Q: What does r²SCAN give for an O atom (bonded to 1 In, 1 Ga and 1 Zn; 2.94 Å from the defect) at an O vacancy holding one H (charge +1; as H on metal; the missing O was bonded to 2 In, 1 Ga and 1 Zn; nearest metals Ga at 1.7 Å, In at 2.4 Å, Zn at 2.6 Å, In at 2.8 Å and Zn at 3.2 Å) in InGaZnO4 (amorphous) (remark: not checked against measurements; a learned potential made the glass; without the cell's charged background, about 0.2 eV higher per unit of positive charge; with the core hole its sign may differ)?
A: The O 1s BE shift (initial state only) vs. mean O BE of the defect-free film is 0.03 eV and the initial-state contribution to the O 1s binding energy shift, referenced to the same atom with no defect present is 0.18 eV.